the aqueous reaction H2O2 + SiF(OH)3 → H2O + SiF(OH)2(OOH), undissociated molecules at 1 mol/L in pure water, no explicit solvent by ωB97M-V/SMD//B3LYP-D4 (remark: checked against only a few measurements) → ΔG of reaction (25 °C) 30.2 kJ mol⁻¹, ΔE_elec of reaction 16.8 kJ mol⁻¹
the aqueous reaction H2O + SiF3(OHf(OH)3) → SiF3(OH) + Hf(OH)4, undissociated molecules at 1 mol/L in pure water, no explicit solvent by LC-ωPBE-D3(BJ)/SMD//B3LYP-D4 (remark: checked against only a few measurements) → ΔG of reaction (25 °C) 30.6 kJ mol⁻¹
conversion of SiHF2(SiH3) and S(O)2(OH)(OOH) to SiHF2(OSiH3) and H2SO4 in an aqueous medium, 1 mol dm⁻³ in pure water, undissociated forms, no explicit solvent by LC-ωPBE-D3(BJ)/SMD//B3LYP-D4 (remark: checked against only a few measurements) → ΔG of reaction (25 °C) -566.1 kJ mol⁻¹
conversion of H3PO4 and HfF3(NH2) to NH3 and P(O)(OH)2(OHfF3) in an aqueous medium, 1 mol dm⁻³ in pure water, undissociated forms, no explicit solvent by r2SCAN-D4/SMD//B3LYP-D4 (remark: checked against only a few measurements) → ΔG of reaction (25 °C) -79.7 kJ mol⁻¹
aqueous reaction H2O + H16GeOSi9 (SMILES O[Si]12[SiH2][SiH]3[SiH2][SiH]([SiH2][SiH]([SiH2]3)[GeH2]1)[SiH2]2) → H18GeO2Si9 (SMILES O[Si]1(O)[SiH2][SiH]2[SiH2][SiH]([GeH3])[SiH2][SiH]([SiH2]2)[SiH2]1), 1 mol dm⁻³ in pure water, undissociated forms, no explicit solvent by r2SCAN-D4/SMD//B3LYP-D4 (remark: checked against only a few measurements) → ΔG of reaction (25 °C) -35.0 kJ mol⁻¹
conversion of Si(OH)3(SiH2CH3) and H2O2 to Si(OH)3(OSiH2CH3) and H2O in an aqueous medium, 1 mol dm⁻³ in pure water, undissociated forms, no explicit solvent by LC-ωPBE-D3(BJ)/SMD//B3LYP-D4 (remark: checked against only a few measurements) → ΔG of reaction (25 °C) -548.1 kJ mol⁻¹
conversion of HCl and AlCl2(PH2)(H2O) to PH3 and AlCl3(H2O) in an aqueous medium, 1 mol dm⁻³ in pure water, undissociated forms, no explicit solvent by ωB97M-V/C-PCM//B3LYP-D4 (remark: checked against only a few measurements) → ΔG of reaction (25 °C) -114.7 kJ mol⁻¹
conversion of Si(OH)2(NH2)(NHSiH3) and H2O2 to SiH3(NH2) and Si(OH)2(NH2)(OOH) in an aqueous medium, 1 mol dm⁻³ in pure water, undissociated forms, no explicit solvent by DLPNO-CCSD(T)/CBS//B3LYP-D4 plus ωB97M-V/SMD solvation (remark: checked against only a few measurements) → ΔG of reaction (25 °C) -17.2 kJ mol⁻¹
the aqueous reaction H3PO4 + Cd(OH)(SH)(H2O)2 → P(O)(OH)2(OCd(OH)(H2O)2) + H2S, undissociated molecules at 1 mol/L in pure water, no explicit solvent by LC-ωPBE-D3(BJ)/SMD//B3LYP-D4 (remark: checked against only a few measurements) → ΔG of reaction (25 °C) -16.0 kJ mol⁻¹
conversion of CH3C(O)OOH and Si(OH)3(SiH2CH3) to CH3COOH and Si(OH)3(OSiH2CH3) in an aqueous medium, 1 mol dm⁻³ in pure water, undissociated forms, no explicit solvent by LC-ωPBE-D3(BJ)/SMD//B3LYP-D4 (remark: checked against only a few measurements) → ΔG of reaction (25 °C) -552.5 kJ mol⁻¹
the aqueous reaction HF + H7FO6Si5 (SMILES F[Si]12O[SiH2]O[SiH](O[SiH2]O1)O[SiH2]O2) → H8F2O6Si5 (SMILES O[SiH2]O[SiH]1O[SiH2]O[Si](F)(F)O[SiH2]O1), undissociated molecules at 1 mol/L in pure water, no explicit solvent by DLPNO-CCSD(T)/CBS//B3LYP-D4 plus ωB97M-V/SMD solvation (remark: checked against only a few measurements; the continuum hydrates HF too weakly) → ΔG of reaction (25 °C) -9.9 kJ mol⁻¹
conversion of HCl and Al(OH)2(NH2)(H2O) to NH3 and AlCl(OH)2(H2O) in an aqueous medium, 1 mol dm⁻³ in pure water, undissociated forms, no explicit solvent by r2SCAN-D4/SMD//B3LYP-D4 (remark: checked against only a few measurements) → ΔG of reaction (25 °C) -11.4 kJ mol⁻¹
conversion of HBr and Al(OH)2(AsH2)(H2O) to AsH3 and AlBr(OH)2(H2O) in an aqueous medium, 1 mol dm⁻³ in pure water, undissociated forms, no explicit solvent by PBE0-D3(BJ)/SMD//B3LYP-D4 (remark: checked against only a few measurements) → ΔG of reaction (25 °C) -115.1 kJ mol⁻¹
conversion of HOCl and SiH(SiH3)(OSiH3)2 to HCl and Si(OH)(SiH3)(OSiH3)2 in an aqueous medium, 1 mol dm⁻³ in pure water, undissociated forms, no explicit solvent by ωB97M-V/SMD//B3LYP-D4 (remark: checked against only a few measurements) → ΔG of reaction (25 °C) -364.4 kJ mol⁻¹, ΔE_elec of reaction -373.2 kJ mol⁻¹
solution-phase reaction H3PO4 + In(OH)2(OInF2(H2O))(H2O) → P(O)(OH)2(OInF2(H2O)) + In(OH)3(H2O) (solvent: water), 1 mol dm⁻³ in pure water, undissociated forms, no explicit solvent by ωB97M-V/C-PCM//B3LYP-D4 (remark: checked against only a few measurements) → ΔG of reaction (25 °C) 9.4 kJ mol⁻¹
aqueous reaction step H3PO4 + Al(NH2)2(NH3)(NHAl(NH2)2(NH3)) → P(O)(OH)2(OAl(NH2)2(NH3)) + Al(NH2)3(NH3), 1 mol dm⁻³ in pure water, undissociated forms, no explicit solvent by PBE0-D3(BJ)/SMD//B3LYP-D4 (remark: checked against only a few measurements) → ΔG of reaction (25 °C) -154.2 kJ mol⁻¹
the aqueous reaction NH2OH + GeH(OH)(SiH3)2 → GeH(OH)(ONH2)(SiH3) + SiH4, undissociated molecules at 1 mol/L in pure water, no explicit solvent by ωB97M-V/C-PCM//B3LYP-D4 (remark: checked against only a few measurements) → ΔG of reaction (25 °C) -26.0 kJ mol⁻¹